crystal; symmetry; case; method; remark; result
VMo3Se4Te4; Pm; -3% strain applied along the [010] axis; PBEsol; -; mean density of states in a window of roughly ±0.4 eV centred on EF 0.396 states/eV per atom
Bi2NiO6; P4_2/mnm; opposite spins on successive (001) layers; BEEF-vdW; -; "mean density of states in a window of roughly ±0.4 eV centred on EF 0.356 states/eV per atom; maximum site-projected spin moment 1.384 μ_B"
IrTiSi; Pnma; -; rev-vdW-DF2; -; mean density of states in a window of roughly ±0.4 eV centred on EF 0.645 states/eV per atom
In2Cu4Ni5Sb; P3m1; -; vdW-DF3-opt1; -; mean density of states in a window of roughly ±0.4 eV centred on EF 0.652 states/eV per atom
NbO; I-4m2; -; PBEsol; -; mean density of states in a window of roughly ±0.4 eV centred on EF 0.660 states/eV per atom
Fe2Ti2Zr2As3; Amm2; -; r²SCAN+rVV10; -; mean density of states in a window of roughly ±0.4 eV centred on EF 0.833 states/eV per atom
Sn5Au6; C2/c; biaxial ε∥ = -0.75%, (001) plane; AM05; -; mean density of states in a window of roughly ±0.4 eV centred on EF 0.366 states/eV per atom
Heusler HfCo2Sn; Fm-3m; -; r²SCAN; -; "mean density of states in a window of roughly ±0.4 eV centred on EF 0.203 states/eV per atom; degree of spin polarisation around EF 80.14 %; maximum site-projected spin moment 1.195 μ_B"
VCo4Ge; Pmc2_1; -; WC; -; "mean density of states in a window of roughly ±0.4 eV centred on EF 0.974 states/eV per atom; degree of spin polarisation around EF -13.72 %"
Ir2Sb5O12; C2/m; -; r²SCAN; doubtful: the average over energy may be far from the value at the Fermi level itself, and can even change the other way; mean density of states in a window of roughly ±0.4 eV centred on EF 0.200 states/eV per atom
CuCo6Ti5; Immm; +3% strain applied along the [001] axis; PBEsol; -; "mean density of states in a window of roughly ±0.4 eV centred on EF 0.946 states/eV per atom; E_strain 3.817 meV atom⁻¹; σ (uniaxial, tension positive) 2.884 GPa"
Y4SiGeTe2; P2/m; -; optB88-vdW; -; mean density of states in a window of roughly ±0.4 eV centred on EF 0.223 states/eV per atom